Simulation summary

Ba₆Zn₂Ta₃WO₁₈ (I4/mmm) | DFT-r2SCAN | bulk modulus K: 145 GPa
Ti4Ni3Pd9 (Amm2), neutral Ni vacancy, Ni-rich | DFT-r2SCAN | E_form: 1.48 eV